* c-indium oxide, As_O, charge +2, spin 1/2, about C1 symmetry, nucleus: In with 4 O at 2.06 to 2.17 Å and 1 As at 2.43 Å, 2.43 Å from the atom with the most spin: HSE06 (remark: this charge is never the stable one) CQ(¹¹⁵In) -182 MHz, asymmetry parameter η 0.21, site spin magnetisation (Voronoi-cell integration) 0.004 electrons, PAW-sphere s spin population of the atom -0.004 electrons, integrated p spin density inside the atomic PAW sphere -0.002 electrons, d-orbital spin population in the atom's PAW sphere 0.003 electrons